According to r2SCAN + T-matrix and Boltzmann transport, Cl on C's site in C (space group Fd-3m) (charge +2, 1 unpaired electron, no free-carrier scattering, 1e20 defects/cm³, 300 K, relaxation-time approximation) (remark: this method missed its lab check on dopants that give free carriers; leaves out scattering by the defect's spin or reorientation) has a phonon frequency (below which 50% of the heat is carried) of 4.8 THz and a phonon mean free path (below which 50% of the heat is carried) of 1800 nm.
At the r2SCAN+rVV10//rev-vdW-DF2 level, Cl ligand loss on Al/Ni-terminated NiAl(110) (Al(N(CH3)2)Cl2* → Al(N(CH3)2)Cl* + Cl*) (remark: this method puts whole depositions too far uphill) shows a reaction energy (each species adsorbed separately) of 0.19 eV.
At the HSE06 ΔSCF on r2SCAN+rVV10 geometries level, a surface Si atom (bonded to 3 Si, and to Al of the adsorbate; 0.2 Å below the adsorbate-free surface's top heavy atom; one of 2 alike) beside reacted AlMe2Cl (split into CH3AlCl (on Si) and CH3 (on Si)) on bare Si(100) in the p(2×2) buckled-dimer reconstruction (at a coverage of 0.85/nm²) (remark: its lab check passed, but had no case like this; other products may be lower) shows a core-level Si 2p3/2 binding energy (from the vacuum level of the adsorbate-free surface, calibrated to one measured line) of 103.74 eV and a core-level Si 2p3/2 binding-energy shift (relative to the substrate's own line) of -0.56 eV.
At the RPBE//rev-vdW-DF2 level, AlBr adsorbed on Mo(321) (remark: the same calculation in rev-vdW-DF2 missed its lab check; some starts fell apart, so it may be short-lived) shows an adsorption energy (negative if bound) of -3.16 eV and a formation energy (against Al(s), HBr(g) and H2(g)) of -2.85 eV.
According to rev-vdW-DF2, Rh(PF3)2* → Rh(PF3)* + PF3* on Si-terminated RhSi(011) (MnP type, lattice parameters b < a < c) (remark: this method puts whole depositions too far uphill) has a reaction energy (each species adsorbed separately) of 0.59 eV.
According to transition-state theory on optB88-vdW//r2SCAN+rVV10, the reaction [C4H9N]H* + HfCl4 → [C4H9N]HfCl3* + HCl at a full inhibitor layer of butylamine (bound by BuNH2 → C4H10N* + ½ H2; 6.1 per nm²) on bare W(110) (1.48 nm² cell, gas at 10 Pa) (remark: not checked against measurements; from a constrained structure, not a true saddle; with estimated vibrations) has a log10 of the rate constant of the reaction from the adsorbed state in s⁻¹ (250 °C) of -34.6.
According to HSE, the V(O) defect in monoclinic gallium sesquioxide (ground-state structure at each charge state q) (remark: not checked against measurements) has a lowest principal value of the elastic dipole (positive if it expands the crystal) (charge +2, Fermi level at the valence band top) of 3.8 eV, a middle principal value of the elastic dipole (positive if it expands the crystal) (charge +2, Fermi level at the valence band top) of 5.8 eV and a highest principal value of the elastic dipole (positive if it expands the crystal) (charge +2, Fermi level at the valence band top) of 9.6 eV.
According to HSE06 on r2SCAN geometries, an O atom (neighbours Ga at 1.91 Å (which has 3 O), Ga at 1.99 Å (5 O), Zn at 2.04 Å (4 O), Zn at 2.09 Å (4 O); 2.94 Å from the defect) at an O vacancy (charge +1; the missing O was bonded to 2 Ga and 1 Zn; nearest metals Ga at 1.8 Å, Zn at 2.0 Å, Ga at 2.6 Å, Ga at 3.0 Å and Zn at 3.5 Å) in amorphous InGaZnO4 (cooled at 3 K/ps) (remark: a learned potential made the glass; this form is never the stable one in HSE06) has a net s spin on the atom (in its PAW sphere) of 0.006 electrons and a net p spin on the atom (in its PAW sphere) of 0.039 electrons.
According to PBE0-D3(BJ)//ωB97X-D3(BJ), dissociative electron ionisation of an isolated SnF(OH) molecule giving neutral Sn(OH), F⁺ and 2 outgoing electrons (remark: not checked against measurements) has a thermochemical threshold energy at 0 K of 22.62 eV.
According to HSE, vanadium substituting for Si in 4H-carborundum (space group P63mc) (Si_k site, net magnetic moment 0 μB when the charge is +1 and 1 μB when it is 0) has a transition level above valence band (+1/0) of 1.06 eV and a transition level below conduction band (+1/0) of 2.08 eV.
At the ωB97M-V//r2SCAN+rVV10 level, phenol adsorbed on hydroxylated α-Al2O3(0001), with 15.3 bridging OH per nm² (undissociated, 0.73 molecules/nm²) (remark: not checked against measurements) shows an adsorption energy (negative if bound) of -0.93 eV.
At the GGA-PBEsol level, the m-HfO2(-111)-supported Fe_2 cluster (bare support) (most favorable adsorption geometry found, cluster unreacted with the surface) (remark: the same calculation in r2SCAN+rVV10 missed its lab check; rests on an intact structure that is metastable against reacting with the surface) shows a binding energy per atom against isolated adatoms (positive if bound) of 0.91 eV and an energy to detach one atom as an isolated adatom of 1.82 eV.
According to r2SCAN+rVV10//rev-vdW-DF2, the dissociation of adsorbed Al(CH3)3Br into adsorbed Al(CH3)3 and Br on the Al/Sc-terminated Al3Sc(111) surface (remark: the same calculation in rev-vdW-DF2 missed its lab check; an adsorbate has partly split) has an activation barrier from the adsorbed reactant of 0.06 eV.
According to ωB97X-D3(BJ), gaseous Rh(SiH2Cl)(EtCp)Cl has a dipole moment of 5.83 D.
At the rev-vdW-DF2 + harmonic transition-state theory level, outward H diffusion at Al(111) (hydrogen coverage 2.0 nm⁻², from the most favorable site 2.15–4.3 Å beneath the surface to the most favorable one at most 2.15 Å beneath it, neglecting quantum tunneling) shows a log10 of the rate constant in s⁻¹ (200 °C) of 9.9, a log10 of the rate constant in s⁻¹ (300 °C) of 10.4 and a log10 of the rate constant in s⁻¹ (400 °C) of 10.9.
According to PBEsol on HSE06 geometries, the (H(i) + V(N)) complex in sinoite (disilicon dinitride oxide) (charge -1, spin 1/2, about C1 symmetry, nucleus: Si with 1 O at 1.63 Å and 3 N at 1.72 to 1.73 Å, 3.13 Å from the atom with the most spin) (remark: this charge is never the stable one; the isotropic part lacks core polarization) has an isotropic ²⁹Si hyperfine coupling a of -50.0 MHz and an axial ²⁹Si hyperfine coupling b (A∥ = a + 2b) of -2.85 MHz.